DFT results

| Crystal | Symmetry | observed | Theory | Energy of formation [eV/atom] |
|---|---|---|---|---|
| CaSiO3 (calcium metasilicate) | Imma | CaSiO3 (triclinic, P-1): formation enthalpy -1635 kJ/mol | DFT-r2SCAN | -3.08 |